At the PBEsol on r²SCAN geometries level, Li on Ti's site in amorphous Ru50Ti50 (mean over sites) (remark: the same calculation in r2SCAN missed its lab check; a learned potential made the glass; only 1 site gave a value; sites were chosen for an easy hop of the host's atom) shows a ΔQ relative to Ti self-diffusion (ΔE_m − E_b, vacancy mechanism, E_b > 0 for attraction) of -0.28 eV.